First-principles data

Ba2CaNbO6 (space group C2/m), (010) surface, 11.9 Å film / LDA (remark: doubtful) / work function Φ 5.40 eV
Ti2ZnN, (10-10) film, ~13 Å thick, outermost Ti replaced by Cr / r2SCAN (remark: doubtful) / work function Φ 3.57 eV
SrPdIn(001) (space group Pnma, #62), 8.5 Å thick layer / PBEsol / work function Φ 2.69 eV
PdTeI2, S substitutional on I (SI) (2-fold site) in a sheet, 25% S substitution / TASK (remark: doubtful) / work function Φ 6.23 eV
LaPdSn2(100) (space group Cmcm, #63), 11.2 Å thick layer / PBEsol / work function Φ 3.79 eV
MoRh2Al(110) (space group P4/mmm, #123), 7.9 Å thick layer / PBEsol / work function Φ 4.74 eV
Ir4Rh4Ni, (110) film, thickness: approx. 11 Å, indexing: ordered cell, substitution: Pd for outermost Ir / r2SCAN / work function Φ 5.01 eV
HfZrCSb(11-20) (space group P-3m1, #164), 5.1 Å thick layer / r2SCAN / work function Φ 3.90 eV
Ti2Ge (space group I4/mmm), (001) surface, 7.1 Å film / LDA / work function Φ 3.82 eV
Cu5Sb, (010) film, ≈8-Å-thick layer / PBEsol / work function Φ 4.49 eV
TaPd6Cu5(010) (space group Cmmm, #65), 5.9 Å thick layer / r2SCAN / work function Φ 4.58 eV
TiIr8(110) (space group I4/mmm, #139), 5.7 Å thick layer / r2SCAN / work function Φ 5.14 eV
SrLaIr2Ge4(010) (space group Amm2, #38), 11.0 Å thick layer / r2SCAN / work function Φ 3.75 eV
ZrRuRhGa (space group F-43m), (110) surface, 11.0 Å film / rVV10 / work function Φ 4.40 eV
CmPd3, (111) film, about 7 Å thick, with Zr for the outermost Cm / r2SCAN / work function Φ 4.75 eV
Hf2CuGa2 (space group P4/mbm), (100) surface, 9.5 Å film / PBEsol / work function Φ 4.02 eV
TaMoS2Te2 (space group Pm, #6), sheet, layer count 3 / HSE03 (remark: doubtful) / work function Φ 4.98 eV
HfMn4As2 (space group P42/mnm), (100) surface, 10.4 Å film / PBEsol (remark: doubtful) / work function Φ 4.33 eV
MgHf4N5, (001) film, about 9 Å thick ({100} on the underlying cubic axes) / TASK / work function Φ 0.76 eV
ZrAuCu(11-20) (space group P-6m2, #187), 13.4 Å thick layer / r2SCAN / work function Φ 4.30 eV
Sc6PdSi2(10-10) (space group P-62m, #189), 6.3 Å thick layer / r²SCAN+SOC / work function Φ 2.97 eV
BaZnIn4(110) (space group Cmcm, #63), 9.0 Å thick layer / r2SCAN / work function Φ 3.21 eV
CrRh8(100) (space group I4/mmm, #139), 8.0 Å thick layer / rev-vdW-DF2 / work function Φ 4.76 eV
V4GeSiN2(11-20) (space group P-6m2, #187), 7.3 Å thick layer / HSE12s / work function Φ 4.12 eV
Mo2PtC(10-10) (space group P-3m1, #164), 10.0 Å thick layer / HSE06 / work function Φ 4.14 eV
LaAuGaAl2(100) (space group Imm2, #44), 8.6 Å thick layer / PBEsol / work function Φ 4.07 eV
Fe5Co6Al, (001) film, approximately 12 Å thick, {110} in cubic notation / HSE06 / work function Φ 4.90 eV
Nb8Ir(110) (space group I4/mmm, #139), 6.8 Å thick layer / PBEsol / work function Φ 4.64 eV
MgPd6Ga8, (10-11) film, thickness: approx. 12 Å, indexing: ordered cell, substitution: Al for outermost Ga / LDA / work function Φ 4.50 eV
Sb4SeTe5 (space group Imm2), (100) surface, 8.7 Å film / r2SCAN / work function Φ 4.20 eV
ordered IrIn0.2Al0.8(101) (space group P4/mmm, #123), 8.8 Å thick layer / r2SCAN / work function Φ 4.05 eV
ScOI, F substituting for O (site 2 of 2) in a sheet, 1 in 8 / SCAN+rVV10 / work function Φ 3.56 eV